Calculated properties

GaLiBr3 (P2_1/m) by r2SCAN+rVV10 -> vibrational Helmholtz energy A_vib at 50 K 24 meV per atom, vibrational Helmholtz energy A_vib at 100 K 17 meV per atom, vibrational Helmholtz energy A_vib at 200 K -9 meV per atom, vibrational Helmholtz energy A_vib at 298 K -46 meV per atom, vibrational Helmholtz energy A_vib at 600 K -203 meV per atom, vibrational Helmholtz energy A_vib at 1000 K -472 meV per atom
SrSc3B4O12 (R32) by r2SCAN meta-GGA -> vibrational Helmholtz energy A_vib at 50 K 91 meV per atom, vibrational Helmholtz energy A_vib at 100 K 90 meV per atom, vibrational Helmholtz energy A_vib at 200 K 83 meV per atom, vibrational Helmholtz energy A_vib at 298 K 69 meV per atom, vibrational Helmholtz energy A_vib at 600 K -6 meV per atom, vibrational Helmholtz energy A_vib at 1000 K -155 meV per atom
ordered ZnSe0.25S0.75 (P-43m) by r2SCAN meta-GGA -> vibrational Helmholtz energy A_vib at 50 K 36 meV per atom, vibrational Helmholtz energy A_vib at 100 K 33 meV per atom, vibrational Helmholtz energy A_vib at 200 K 16 meV per atom, vibrational Helmholtz energy A_vib at 298 K -11 meV per atom, vibrational Helmholtz energy A_vib at 600 K -137 meV per atom, vibrational Helmholtz energy A_vib at 1000 K -362 meV per atom
Sn3CuZr5 (P6_3/mcm) by r2SCAN meta-GGA -> vibrational Helmholtz energy A_vib at 50 K 26 meV per atom, vibrational Helmholtz energy A_vib at 100 K 21 meV per atom, vibrational Helmholtz energy A_vib at 200 K -1 meV per atom, vibrational Helmholtz energy A_vib at 298 K -34 meV per atom, vibrational Helmholtz energy A_vib at 600 K -179 meV per atom, vibrational Helmholtz energy A_vib at 1000 K -431 meV per atom
PtSe2O5 (C2/c) by r2SCAN+rVV10 -> vibrational Helmholtz energy A_vib at 50 K 68 meV per atom, vibrational Helmholtz energy A_vib at 100 K 65 meV per atom, vibrational Helmholtz energy A_vib at 200 K 54 meV per atom, vibrational Helmholtz energy A_vib at 298 K 35 meV per atom, vibrational Helmholtz energy A_vib at 600 K -58 meV per atom, vibrational Helmholtz energy A_vib at 1000 K -236 meV per atom
AlZn2AsO6 (C2/c) by r2SCAN meta-GGA -> vibrational Helmholtz energy A_vib at 50 K 77 meV per atom, vibrational Helmholtz energy A_vib at 100 K 76 meV per atom, vibrational Helmholtz energy A_vib at 200 K 69 meV per atom, vibrational Helmholtz energy A_vib at 298 K 56 meV per atom, vibrational Helmholtz energy A_vib at 600 K -19 meV per atom, vibrational Helmholtz energy A_vib at 1000 K -171 meV per atom
BiSc3S6 (P21/m) by r2SCAN meta-GGA -> vibrational Helmholtz energy A_vib at 50 K 38 meV per atom, vibrational Helmholtz energy A_vib at 100 K 35 meV per atom, vibrational Helmholtz energy A_vib at 200 K 19 meV per atom, vibrational Helmholtz energy A_vib at 298 K -7 meV per atom, vibrational Helmholtz energy A_vib at 600 K -127 meV per atom, vibrational Helmholtz energy A_vib at 1000 K -346 meV per atom
tungsten sulfide selenide (P-6m2) by r2SCAN+rVV10 -> vibrational Helmholtz energy A_vib at 50 K 44 meV per atom, vibrational Helmholtz energy A_vib at 100 K 41 meV per atom, vibrational Helmholtz energy A_vib at 200 K 28 meV per atom, vibrational Helmholtz energy A_vib at 298 K 5 meV per atom, vibrational Helmholtz energy A_vib at 600 K -105 meV per atom, vibrational Helmholtz energy A_vib at 1000 K -310 meV per atom
Tm3Au3Sb4 (I-43d) by r2SCAN meta-GGA -> vibrational Helmholtz energy A_vib at 50 K 17 meV per atom, vibrational Helmholtz energy A_vib at 100 K 10 meV per atom, vibrational Helmholtz energy A_vib at 200 K -20 meV per atom, vibrational Helmholtz energy A_vib at 298 K -61 meV per atom, vibrational Helmholtz energy A_vib at 600 K -233 meV per atom, vibrational Helmholtz energy A_vib at 1000 K -521 meV per atom
Be2(AsO4)(OH)·2H2O (P2_1/c) by r2SCAN+rVV10 -> vibrational Helmholtz energy A_vib at 50 K 166 meV per atom, vibrational Helmholtz energy A_vib at 100 K 165 meV per atom, vibrational Helmholtz energy A_vib at 200 K 160 meV per atom, vibrational Helmholtz energy A_vib at 298 K 150 meV per atom, vibrational Helmholtz energy A_vib at 600 K 95 meV per atom, vibrational Helmholtz energy A_vib at 1000 K -21 meV per atom
HfZrO4 (P-1) by r2SCAN meta-GGA -> vibrational Helmholtz energy A_vib at 50 K 69 meV per atom, vibrational Helmholtz energy A_vib at 100 K 68 meV per atom, vibrational Helmholtz energy A_vib at 200 K 60 meV per atom, vibrational Helmholtz energy A_vib at 298 K 45 meV per atom, vibrational Helmholtz energy A_vib at 600 K -36 meV per atom, vibrational Helmholtz energy A_vib at 1000 K -198 meV per atom
YPt4In4 (P63/mmc) by r2SCAN meta-GGA -> vibrational Helmholtz energy A_vib at 50 K 20 meV per atom, vibrational Helmholtz energy A_vib at 100 K 14 meV per atom, vibrational Helmholtz energy A_vib at 200 K -13 meV per atom, vibrational Helmholtz energy A_vib at 298 K -52 meV per atom, vibrational Helmholtz energy A_vib at 600 K -215 meV per atom, vibrational Helmholtz energy A_vib at 1000 K -491 meV per atom
tetrataenite (NiFe) by r2SCAN meta-GGA -> vibrational Helmholtz energy A_vib at 50 K 38 meV per atom, vibrational Helmholtz energy A_vib at 100 K 36 meV per atom, vibrational Helmholtz energy A_vib at 200 K 23 meV per atom, vibrational Helmholtz energy A_vib at 298 K -1 meV per atom, vibrational Helmholtz energy A_vib at 600 K -115 meV per atom, vibrational Helmholtz energy A_vib at 1000 K -326 meV per atom
rock-salt zirconium(IV) carbide by r2SCAN meta-GGA -> vibrational Helmholtz energy A_vib at 50 K 69 meV per atom, vibrational Helmholtz energy A_vib at 100 K 68 meV per atom, vibrational Helmholtz energy A_vib at 200 K 62 meV per atom, vibrational Helmholtz energy A_vib at 298 K 48 meV per atom, vibrational Helmholtz energy A_vib at 600 K -30 meV per atom, vibrational Helmholtz energy A_vib at 1000 K -189 meV per atom
Sr2InSbO6 (P21/c) by r2SCAN meta-GGA -> vibrational Helmholtz energy A_vib at 50 K 58 meV per atom, vibrational Helmholtz energy A_vib at 100 K 56 meV per atom, vibrational Helmholtz energy A_vib at 200 K 45 meV per atom, vibrational Helmholtz energy A_vib at 298 K 25 meV per atom, vibrational Helmholtz energy A_vib at 600 K -72 meV per atom, vibrational Helmholtz energy A_vib at 1000 K -257 meV per atom
IrMgNd2O6 (P2_1/c) by r2SCAN meta-GGA -> vibrational Helmholtz energy A_vib at 50 K 62 meV per atom, vibrational Helmholtz energy A_vib at 100 K 60 meV per atom, vibrational Helmholtz energy A_vib at 200 K 50 meV per atom, vibrational Helmholtz energy A_vib at 298 K 33 meV per atom, vibrational Helmholtz energy A_vib at 600 K -58 meV per atom, vibrational Helmholtz energy A_vib at 1000 K -234 meV per atom
MgMnC2O6 (R-3) by r2SCAN+U -> vibrational Helmholtz energy A_vib at 50 K 107 meV per atom, vibrational Helmholtz energy A_vib at 100 K 106 meV per atom, vibrational Helmholtz energy A_vib at 200 K 100 meV per atom, vibrational Helmholtz energy A_vib at 298 K 88 meV per atom, vibrational Helmholtz energy A_vib at 600 K 21 meV per atom, vibrational Helmholtz energy A_vib at 1000 K -117 meV per atom
GaPSe2S2 (P1) by r2SCAN+rVV10 -> vibrational Helmholtz energy A_vib at 50 K 41 meV per atom, vibrational Helmholtz energy A_vib at 100 K 38 meV per atom, vibrational Helmholtz energy A_vib at 200 K 20 meV per atom, vibrational Helmholtz energy A_vib at 298 K -7 meV per atom, vibrational Helmholtz energy A_vib at 600 K -131 meV per atom, vibrational Helmholtz energy A_vib at 1000 K -353 meV per atom
VLa2CaO6 (P2_1/c) by r2SCAN+U -> vibrational Helmholtz energy A_vib at 50 K 57 meV per atom, vibrational Helmholtz energy A_vib at 100 K 55 meV per atom, vibrational Helmholtz energy A_vib at 200 K 44 meV per atom, vibrational Helmholtz energy A_vib at 298 K 26 meV per atom, vibrational Helmholtz energy A_vib at 600 K -70 meV per atom, vibrational Helmholtz energy A_vib at 1000 K -253 meV per atom
PbC4NH5S2 (P-1) by r2SCAN+rVV10 -> vibrational Helmholtz energy A_vib at 50 K 185 meV per atom, vibrational Helmholtz energy A_vib at 100 K 183 meV per atom, vibrational Helmholtz energy A_vib at 200 K 175 meV per atom, vibrational Helmholtz energy A_vib at 298 K 163 meV per atom, vibrational Helmholtz energy A_vib at 600 K 101 meV per atom, vibrational Helmholtz energy A_vib at 1000 K -21 meV per atom
CdPt3 (Cmmm) by r2SCAN meta-GGA -> vibrational Helmholtz energy A_vib at 50 K 21 meV per atom, vibrational Helmholtz energy A_vib at 100 K 15 meV per atom, vibrational Helmholtz energy A_vib at 200 K -10 meV per atom, vibrational Helmholtz energy A_vib at 298 K -48 meV per atom, vibrational Helmholtz energy A_vib at 600 K -206 meV per atom, vibrational Helmholtz energy A_vib at 1000 K -477 meV per atom
Ni2Rb2TeO6 (C2/m) by r2SCAN+U -> vibrational Helmholtz energy A_vib at 50 K 59 meV per atom, vibrational Helmholtz energy A_vib at 100 K 57 meV per atom, vibrational Helmholtz energy A_vib at 200 K 46 meV per atom, vibrational Helmholtz energy A_vib at 298 K 27 meV per atom, vibrational Helmholtz energy A_vib at 600 K -69 meV per atom, vibrational Helmholtz energy A_vib at 1000 K -252 meV per atom
Al8Cr4Tb (I4/mmm) by r2SCAN meta-GGA -> vibrational Helmholtz energy A_vib at 50 K 44 meV per atom, vibrational Helmholtz energy A_vib at 100 K 42 meV per atom, vibrational Helmholtz energy A_vib at 200 K 30 meV per atom, vibrational Helmholtz energy A_vib at 298 K 9 meV per atom, vibrational Helmholtz energy A_vib at 600 K -98 meV per atom, vibrational Helmholtz energy A_vib at 1000 K -297 meV per atom
HfAg2S3 (Cmce) by r2SCAN meta-GGA -> vibrational Helmholtz energy A_vib at 50 K 29 meV per atom, vibrational Helmholtz energy A_vib at 100 K 22 meV per atom, vibrational Helmholtz energy A_vib at 200 K -2 meV per atom, vibrational Helmholtz energy A_vib at 298 K -37 meV per atom, vibrational Helmholtz energy A_vib at 600 K -186 meV per atom, vibrational Helmholtz energy A_vib at 1000 K -444 meV per atom
Nb5SrO8 (P4/m) by r2SCAN meta-GGA -> vibrational Helmholtz energy A_vib at 50 K 61 meV per atom, vibrational Helmholtz energy A_vib at 100 K 60 meV per atom, vibrational Helmholtz energy A_vib at 200 K 50 meV per atom, vibrational Helmholtz energy A_vib at 298 K 33 meV per atom, vibrational Helmholtz energy A_vib at 600 K -56 meV per atom, vibrational Helmholtz energy A_vib at 1000 K -231 meV per atom
rhombohedral dibismuth triselenide (R-3m) by r2SCAN+rVV10 -> vibrational Helmholtz energy A_vib at 50 K 18 meV per atom, vibrational Helmholtz energy A_vib at 100 K 10 meV per atom, vibrational Helmholtz energy A_vib at 200 K -20 meV per atom, vibrational Helmholtz energy A_vib at 298 K -61 meV per atom, vibrational Helmholtz energy A_vib at 600 K -233 meV per atom, vibrational Helmholtz energy A_vib at 1000 K -521 meV per atom
Y5Si4 (Pnma) by r2SCAN meta-GGA -> vibrational Helmholtz energy A_vib at 50 K 34 meV per atom, vibrational Helmholtz energy A_vib at 100 K 30 meV per atom, vibrational Helmholtz energy A_vib at 200 K 13 meV per atom, vibrational Helmholtz energy A_vib at 298 K -14 meV per atom, vibrational Helmholtz energy A_vib at 600 K -142 meV per atom, vibrational Helmholtz energy A_vib at 1000 K -370 meV per atom
KMgN2H3 (Pnma) by r2SCAN meta-GGA -> vibrational Helmholtz energy A_vib at 50 K 156 meV per atom, vibrational Helmholtz energy A_vib at 100 K 154 meV per atom, vibrational Helmholtz energy A_vib at 200 K 146 meV per atom, vibrational Helmholtz energy A_vib at 298 K 131 meV per atom, vibrational Helmholtz energy A_vib at 600 K 55 meV per atom, vibrational Helmholtz energy A_vib at 1000 K -92 meV per atom
BaZnSe2O8 (R-3) by r2SCAN meta-GGA -> vibrational Helmholtz energy A_vib at 50 K 69 meV per atom, vibrational Helmholtz energy A_vib at 100 K 66 meV per atom, vibrational Helmholtz energy A_vib at 200 K 54 meV per atom, vibrational Helmholtz energy A_vib at 298 K 35 meV per atom, vibrational Helmholtz energy A_vib at 600 K -61 meV per atom, vibrational Helmholtz energy A_vib at 1000 K -242 meV per atom
BaSn2O4H2 (P2_1/m) by r2SCAN+rVV10 -> vibrational Helmholtz energy A_vib at 50 K 105 meV per atom, vibrational Helmholtz energy A_vib at 100 K 102 meV per atom, vibrational Helmholtz energy A_vib at 200 K 88 meV per atom, vibrational Helmholtz energy A_vib at 298 K 66 meV per atom, vibrational Helmholtz energy A_vib at 600 K -34 meV per atom, vibrational Helmholtz energy A_vib at 1000 K -218 meV per atom
aluminum orthoarsenate (I-4) by r2SCAN meta-GGA -> vibrational Helmholtz energy A_vib at 50 K 87 meV per atom, vibrational Helmholtz energy A_vib at 100 K 85 meV per atom, vibrational Helmholtz energy A_vib at 200 K 76 meV per atom, vibrational Helmholtz energy A_vib at 298 K 61 meV per atom, vibrational Helmholtz energy A_vib at 600 K -17 meV per atom, vibrational Helmholtz energy A_vib at 1000 K -172 meV per atom
ZrTeSeS (P2_1/m) by r2SCAN+rVV10 -> vibrational Helmholtz energy A_vib at 50 K 30 meV per atom, vibrational Helmholtz energy A_vib at 100 K 26 meV per atom, vibrational Helmholtz energy A_vib at 200 K 6 meV per atom, vibrational Helmholtz energy A_vib at 298 K -25 meV per atom, vibrational Helmholtz energy A_vib at 600 K -164 meV per atom, vibrational Helmholtz energy A_vib at 1000 K -406 meV per atom